Simulation summary

MgPd3Al3 [R-3m] | r2SCAN | average QTAIM atomic volume of Mg: 5.6 Å3 | average QTAIM atomic volume of Pd: 26.1 Å3 | average QTAIM atomic volume of Al: 9.5 Å3
Tl2ReF6 [P-3m1] | r2SCAN | average QTAIM atomic volume of Tl: 26.9 Å3 | average QTAIM atomic volume of Re: 11.5 Å3 | average QTAIM atomic volume of F: 14.0 Å3
Au6ZnSb [P4/mmm] | r2SCAN | average QTAIM atomic volume of Au: 19.0 Å3 | average QTAIM atomic volume of Zn: 11.4 Å3 | average QTAIM atomic volume of Sb: 19.9 Å3
Pd3Ag4 [C2/m] | r2SCAN | average QTAIM atomic volume of Pd: 16.7 Å3 | average QTAIM atomic volume of Ag: 16.4 Å3
LaY2Al [Immm] | r2SCAN | average QTAIM atomic volume of La: 32.8 Å3 | average QTAIM atomic volume of Y: 25.2 Å3 | average QTAIM atomic volume of Al: 37.8 Å3
RbH2I3O9 [P1] | r2SCAN | average QTAIM atomic volume of Rb: 26.3 Å3 | average QTAIM atomic volume of H: 1.5 Å3 | average QTAIM atomic volume of I: 16.3 Å3 | average QTAIM atomic volume of O: 16.5 Å3
Ca3ScHf2P6 [C2/m] | r2SCAN | average QTAIM atomic volume of Ca: 13.3 Å3 | average QTAIM atomic volume of Sc: 10.7 Å3 | average QTAIM atomic volume of Hf: 13.4 Å3 | average QTAIM atomic volume of P: 29.4 Å3
Hf6Ni2S [C2/m] | r2SCAN | average QTAIM atomic volume of Hf: 17.9 Å3 | average QTAIM atomic volume of Ni: 20.7 Å3 | average QTAIM atomic volume of S: 19.4 Å3
LiYCuIn [F-43m] | r2SCAN | average QTAIM atomic volume of Li: 3.6 Å3 | average QTAIM atomic volume of Y: 17.1 Å3 | average QTAIM atomic volume of Cu: 22.0 Å3 | average QTAIM atomic volume of In: 30.9 Å3
C8H10N4O2 [P-1] | r2SCAN+rVV10 | average QTAIM atomic volume of C: 9.7 Å3 | average QTAIM atomic volume of H: 5.7 Å3 | average QTAIM atomic volume of O: 16.3 Å3 | average QTAIM atomic volume of N: 10.8 Å3
C36H20N10O10Pb2 [P-1] | r2SCAN+rVV10 | average QTAIM atomic volume of Pb: 22.3 Å3 | average QTAIM atomic volume of C: 9.3 Å3 | average QTAIM atomic volume of O: 15.9 Å3 | average QTAIM atomic volume of N: 13.1 Å3 | average QTAIM atomic volume of H: 6.0 Å3
TlMnH2Cl8 [C2/m] | r2SCAN+U+rVV10 | average QTAIM atomic volume of Tl: 17.7 Å3 | average QTAIM atomic volume of Mn: 9.5 Å3 | average QTAIM atomic volume of H: 2.9 Å3 | average QTAIM atomic volume of Cl: 30.0 Å3
TaAgAl2 [P4/mmm] | r2SCAN | average QTAIM atomic volume of Ta: 19.6 Å3 | average QTAIM atomic volume of Ag: 20.1 Å3 | average QTAIM atomic volume of Al: 12.9 Å3
Ba2UOsO8 [P-1] | r2SCAN | average QTAIM atomic volume of Ba: 25.8 Å3 | average QTAIM atomic volume of U: 15.0 Å3 | average QTAIM atomic volume of Os: 10.2 Å3 | average QTAIM atomic volume of O: 16.2 Å3
BaPd2Ga3 [Cmcm] | r2SCAN | average QTAIM atomic volume of Ba: 26.4 Å3 | average QTAIM atomic volume of Pd: 20.4 Å3 | average QTAIM atomic volume of Ga: 17.8 Å3
Pd8SnBi2 [C2/m] | r2SCAN | average QTAIM atomic volume of Pd: 16.9 Å3 | average QTAIM atomic volume of Sn: 15.9 Å3 | average QTAIM atomic volume of Bi: 20.1 Å3